{"formula": "Mg4SrBa", "sg": "P6_3mc, #186", "xc": "PBE", "theoretical density [g/cm³]": 2.73, "formation energy ΔEcp relative to the most competing phases [meV per atom]": 2, "cohesive energy [eV/atom]": 1.68, "density of states at the Fermi level [per eV per atom]": 0.83}
{"formula": "PbHgMo2S4", "sg": "P3m1", "xc": "r²SCAN", "theoretical density [g/cm³]": 6.91, "cohesive energy [eV/atom]": 3.98, "density of states at the Fermi level [per eV per atom]": 0.158}
{"formula": "SnRh2Li", "sg": "P6_3/mmc, #194", "xc": "r²SCAN", "theoretical density [g/cm³]": 8.67, "formation energy ΔEcp relative to the most competing phases [meV per atom]": 271, "density of states at the Fermi level [per eV per atom]": 0.72}
{"formula": "MoW2Cs6O12", "sg": "Fddd, #70", "xc": "r²SCAN", "theoretical density [g/cm³]": 4.58, "formation energy ΔEcp relative to the most competing phases [meV per atom]": 16, "cohesive energy [eV/atom]": 5.18}
{"formula": "CsCdF3", "sg": "P63/mmc", "measured": "CsCdF3 (perovskite (cubic), Pm-3m): density = 5.639 g/cm³ (298 K, X-ray)", "xc": "r²SCAN", "theoretical density [g/cm³]": 4.88, "formation energy ΔEcp relative to the most competing phases [meV per atom]": 102, "cohesive energy [eV/atom]": 3.51}
{"formula": "AlIn3Ca2", "sg": "P3m1, #156", "xc": "r²SCAN", "theoretical density [g/cm³]": 4.84, "formation energy ΔEcp relative to the most competing phases [meV per atom]": 14, "cohesive energy [eV/atom]": 3.01, "density of states at the Fermi level [per eV per atom]": 0.13}
{"formula": "Nb4ErC5", "sg": "C2/m, #12", "xc": "r²SCAN", "theoretical density [g/cm³]": 8.38, "formation energy ΔEcp relative to the most competing phases [meV per atom]": 11, "density of states at the Fermi level [per eV per atom]": 0.34}
{"formula": "Ge7Sb2Se10", "sg": "Cm, #8", "xc": "rev-vdW-DF2", "theoretical density [g/cm³]": 5.60}
{"formula": "lithium monosilicide (LiSi)", "sg": "I4_1/a, #88", "measured": "density = 1.852 g/cm³", "xc": "r²SCAN", "theoretical density [g/cm³]": 1.87, "formation energy ΔEcp relative to the most competing phases [meV per atom]": -8, "cohesive energy [eV/atom]": 3.33}
{"formula": "Al3MgBa2", "sg": "R-3m, #166", "xc": "r²SCAN", "theoretical density [g/cm³]": 3.84, "formation energy ΔEcp relative to the most competing phases [meV per atom]": 62, "cohesive energy [eV/atom]": 2.95, "density of states at the Fermi level [per eV per atom]": 0.61}
{"formula": "GaMoTi2", "sg": "Fm-3m, #225", "xc": "r²SCAN", "theoretical density [g/cm³]": 6.97, "cohesive energy [eV/atom]": 4.84, "density of states at the Fermi level [per eV per atom]": 0.65}
{"formula": "Zn2Pd2Ca", "sg": "I4/mmm, #139", "xc": "r²SCAN", "theoretical density [g/cm³]": 6.83, "formation energy ΔEcp relative to the most competing phases [meV per atom]": 76, "cohesive energy [eV/atom]": 3.21, "density of states at the Fermi level [per eV per atom]": 0.32}
{"formula": "Pt2Ac", "sg": "P6/mmm, #191", "xc": "r²SCAN", "theoretical density [g/cm³]": 13.89, "cohesive energy [eV/atom]": 6.08, "density of states at the Fermi level [per eV per atom]": 1.078}
{"formula": "CuPd3H2", "sg": "R-3m, #166", "xc": "r²SCAN", "theoretical density [g/cm³]": 10.36, "cohesive energy [eV/atom]": 3.53, "density of states at the Fermi level [per eV per atom]": 0.254}
{"formula": "MgCaGe2O6", "sg": "C2/c, #15", "xc": "r²SCAN", "theoretical density [g/cm³]": 4.28, "formation energy ΔEcp relative to the most competing phases [meV per atom]": -18, "cohesive energy [eV/atom]": 5.32}
{"formula": "TaScN2", "sg": "R-3m, #166", "xc": "r²SCAN", "theoretical density [g/cm³]": 9.74, "formation energy ΔEcp relative to the most competing phases [meV per atom]": 149, "cohesive energy [eV/atom]": 7.11, "density of states at the Fermi level [per eV per atom]": 0.31}